First-principles data

SnPb₂S₂Te(112̄0) slab (P3̄m1), 8.5 Å film | LAK | ionization potential 4.6 eV
PtSi2 (Pnnm) | DFT (PBEsol) | density of states within about 0.4 eV of the Fermi level 0.318 states/eV per atom
Ag-In compound Ag₃In₅ (Pmm2), V_{In}⁰ center (site 3 of 5), 32-atom cell | DFT (PBEsol) | mean outward shift of the defect site's first shell of neighbours -0.214 Å | largest shift of a host atom 0.578 Å
titanium nitride Ti₃N (R3̄c), V_{Ti}⁰ center, 32-atom cell | hybrid DFT (HSE06) | density of states within about 0.4 eV of the Fermi level 0.519 states/eV per atom